Q: What does TASK give for Sn substituting for Zn near the a-Al<sub>2</sub>O<sub>3</sub>/a-InGaZn<sub>4</sub>O<sub>7</sub> interface (3.7 Å from interface 2 in a-InGaZn<sub>4</sub>O<sub>7</sub>, coordinated by 5 O) (remark: one site in one model; shallow levels aren't counted)?
A: The lowest-formation-energy charge state across the whole amorphous InGaZn<sub>4</sub>O<sub>7</sub> band gap is 2 e.